formula & symmetry & system & method & remark & result \\
\hline
LaCe3Pt16In4 & P-43m & - & MACE-MPA-0 (machine-learned potential) & - & V/N 19.0 Å^3/atom \\
D019 Ti3Sn & P63/mmc & - & PBEsol & - & formation enthalpy -0.36 eV per atom \\
tetragonal CsPb2F5 (cesium lead fluoride) & I4/mmm & (100) face, d_slab = 9.4 Å & HSE06 & doubtful: the cells may differ in a second way, such as a distortion that only some of them made, so their differences needn't come from the stated change & ionisation energy 6.37 eV \\
In2AlN2As & P3m1 & neutral N vacancy (next to 4 In), 24-atom cell, from the pure elements & r2SCAN+SOC & doubtful: it includes the strain energy of another functional's geometry & E_f 1.56 eV \\
trigonal TiWP2 (titanium tungsten phosphide) & P-3m1 & (11-20) face, d_slab = 11.2 Å & TM & - & work function φ 4.40 eV \\
orthorhombic Zr-Ag-Zn-Sn compound ZrAgZnSn & Pmmm & germanium atom occupying a tin lattice site, 1 out of 8 & PET-MAD-S 1.6 (machine-learned potential) & - & substitution energy -0.15 eV \\
monoclinic As2Se3 & C2/m & rhenium atom occupying an arsenic lattice site (6-fold site), 1 out of 12 & LDA & - & M_tot per cell 1.933 μB; largest on-site spin moment 1.071 μB \\
monoclinic CuIrCl6 (copper iridium chloride) & C2/m & neutral missing iridium atom, vs. pure elements, 32 atoms/cell & optB88-vdW & doubtful: it includes the strain energy of another functional's geometry & E_f 3.77 eV \\
monoclinic ordered In0.25Al0.75P & Pc & neutral aluminum antisite on the indium site, 32 atoms/cell & HSE06 & - & theoretical max. energy gap near EF 2.532 eV; theoretical electronic gap between occupied and empty levels 2.532 eV \\
orthorhombic Y-Rh-Pt compound Y5Rh2Pt & Fmmm & neutral interstitial yttrium, vs. pure elements, 32 atoms/cell & r2SCAN+rVV10 & - & E_f 2.61 eV \\
tetragonal Y3CBi (101) & P4/mbm & d_slab = 7.9 Å & r²SCAN & - & average DOS within approximately ±0.2 eV of the Fermi level 0.701 states/eV per atom \\
Ga3PAs2 & C2 & (100) surface, 17.8 Å film & MS0 & doubtful: it includes the strain energy of another functional's geometry & γ_surf 0.79 J/m² \\